First-principles data

HfNb5 [Cmmm], at 7.5 GPa by GGA-PBEsol (remark: without LO-TO splitting) => highest optical phonon frequency at Γ 222 cm⁻¹
LaAl3 [Pmmn, No. 59] by r2SCAN meta-GGA => electrical resistivity at 300 K 30.7 uOhm cm